With r2SCAN meta-GGA, we obtain for Ga₂SeO₆ (space group P4₂/mnm) an energy separation between the two highest valence bands of 0.38 eV.